compound  space group  system  theory  remark  result
CdZn2SeTe2  P2  +1.2% uniaxial strain along [010]  Stillinger-Weber (force field)  doubtful: it relaxed to a cell whose proportions differ from the given one's by over 8%  strain-induced change in total energy 0.672 meV per atom; uniaxial stress (tension positive) 0.689 GPa
hexagonal GeSb4Te7  P-3m1, trigonal  uniaxially strained by +1.5% along [11-20]  DFT-LDA  -  strain-induced change in total energy 1.328 meV per atom; uniaxial stress (tension positive) 0.934 GPa
SrRu2O6  P-31m  +1.6% biaxial strain in the (10-10) plane  optB88-vdW  -  strain-induced change in total energy 2.475 meV per atom; average of the two in-plane principal stresses (tension taken as positive) 1.836 GPa
orthorhombic MgSiN2  -  +1.6% biaxial (001) strain at constant perpendicular cell length  GGA-PBEsol  -  strain-induced change in total energy 7.424 meV per atom; average of the two in-plane principal stresses (tension taken as positive) 6.732 GPa
CdSe  P42/mnm, tetragonal  strained +2.4% in shear between [110] and [001]  WC  -  strain-induced change in total energy 0.488 meV per atom; shearing stress (τ) 0.215 GPa
CaY2SnO6  R3, rhombohedral  +4.5% biaxial (10-10) strain at constant perpendicular cell length  r2SCAN+rVV10  -  strain-induced change in total energy 48.61 meV per atom; average of the two in-plane principal stresses (tension taken as positive) 11.48 GPa
zinc-blende BP  F-43m, cubic  uniaxially strained by -0.8% along [001]  r2SCAN+rVV10  -  strain-induced change in total energy 0.833 meV per atom; uniaxial stress (tension positive) -2.709 GPa
Hf3Pt2SSe9  P3m1, trigonal  uniaxially strained by -1% along [1-100]  rVV10  -  strain-induced change in total energy 0.832 meV per atom; uniaxial stress (tension positive) -1.099 GPa